Simulation summary

Calculations on a Cl atom (bonded to Cu of the surface) of reacted SiH2Cl2 (split into ClH2Si (on Cu and O) and Cl (on Cu)) on bare, unpassivated (111) Cu2O (surface coverage 0.81 nm⁻²) with r2SCAN ΔSCF on r2SCAN+rVV10 geometries (remark: its lab check passed, but had no case like this; another termination may be more stable; the surface is metastable, as it has a lower form; includes a rearrangement of the slab; other products may be lower) yield a core-level Cl 2p3/2 binding energy (from the vacuum level of the adsorbate-free surface, calibrated to one measured line) of 203.35 eV.
Calculations on the band of the O-H stretch of weakly hydrogen-bonded OH bonded to Si (3 modes per cell) at the reacting site before the step O-H* + HfCl4 → O-HfCl3* + HCl on α-quartz SiO2(10-10), vicinal silanol density 7.6 nm⁻² (supercell cross-section 1.3 nm²) with DFT-PBEsol (remark: not checked against measurements) yield an infrared intensity (per cell, field normal to the surface) of 19 km/mol.
With ωB97M-V//ωB97X-D3(BJ), we obtain for gaseous CoCp(CO)(SMe2) (name: carbonyl(cyclopentadienyl)(dimethyl sulfide)cobalt) (remark: not checked against measurements; the double hybrid and the other functionals disagree; a ground state's spin is unsure) a vertical ionization energy of 6.14 eV and an adiabatic ionization energy of 5.77 eV.
With DFT-PBEsol, we obtain for a single iron adatom at a close-packed step of Ta(110) (remark: the same calculation in r2SCAN+rVV10 missed its lab check on barriers; a lower route may have been missed) a barrier for descending the step by a hop, from its upper edge of 1.461 eV.